Simulation summary

With transition-state theory on HSE06-D3(BJ)//r2SCAN+rVV10, we obtain for the etch step (*O)3SiF + COF2(g) → (*O)2SiF2 + *OCOF (COF2 breaking the Si-O back bond) on amorphous SiO2 with 4.1 F per nm² (at the Si that starts bonded to F at 1.56, O at 1.61, O at 1.62 and O at 1.64 Å, whose 1.64 Å bond breaks, 1.45 nm² cell) (remark: r2SCAN+rVV10 missed its lab check on barriers; one patch of a glass that a learned potential made; one site of one small amorphous model; the surface is metastable, as it has a lower form) a log10 of the reaction rate per free site in s⁻¹ from the gas phase at 1 Torr and 25 °C of -28.5, a log10 of the reaction rate per free site in s⁻¹ from the gas phase at 1 Torr and 250 °C of -16.0, a log10 of the reaction rate per free site in s⁻¹ from the gas phase at 1 Torr and 600 °C of -9.2, a base-10 logarithm of the first-order rate constant in s⁻¹ for reaction of the adsorbed reactant at 25 °C of -21.5, a base-10 logarithm of the first-order rate constant in s⁻¹ for reaction of the adsorbed reactant at 250 °C of -7.4 and a base-10 logarithm of the first-order rate constant in s⁻¹ for reaction of the adsorbed reactant at 600 °C of 0.1.